Simulation summary

Ti<sub>3</sub>NS<sub>3</sub> (P2<sub>1</sub>/m)
functional: DFT (r2SCAN)
interband ε<sub>2</sub> at 3 eV: 7.4
interband ε<sub>2</sub> at 5 eV: 9.4

Cu<sub>3</sub>Mg<sub>2</sub>Ge<sub>2</sub> (C2/m)
functional: DFT (r2SCAN)
interband ε<sub>2</sub> at 0.5 eV: 52
interband ε<sub>2</sub> at 0.75 eV: 43
interband ε<sub>2</sub> at 1 eV: 35
interband ε<sub>2</sub> at 1.25 eV: 26
interband ε<sub>2</sub> at 1.5 eV: 27
interband ε<sub>2</sub> at 2 eV: 22

Zr<sub>4</sub>CON<sub>2</sub> (P2/m)
functional: DFT (r2SCAN)
interband ε<sub>2</sub> at 0.5 eV: 87
interband ε<sub>2</sub> at 0.75 eV: 36
interband ε<sub>2</sub> at 1 eV: 24
interband ε<sub>2</sub> at 1.25 eV: 24
interband ε<sub>2</sub> at 1.5 eV: 17
interband ε<sub>2</sub> at 2 eV: 8.5

SnAu<sub>6</sub>Cu (C2/m)
functional: DFT (r2SCAN)
interband ε<sub>2</sub> at 0.5 eV: 139
interband ε<sub>2</sub> at 0.75 eV: 80
interband ε<sub>2</sub> at 1 eV: 52
interband ε<sub>2</sub> at 1.25 eV: 30
interband ε<sub>2</sub> at 1.5 eV: 20
interband ε<sub>2</sub> at 2 eV: 11